monoclinic ZrO2 in P21/c, La on Zr's site next to a vacancy of O, charge +2, spin 1/2, on the O site with 3 Zr at a mean 2.09 Å, about C1 symmetry, nucleus: O with 2 Zr at 1.98 to 2.19 Å and 1 La at 2.40 Å, 2.43 Å from the atom with the most spin by HSE -> integrated p spin density inside the atomic PAW sphere 0.167 electrons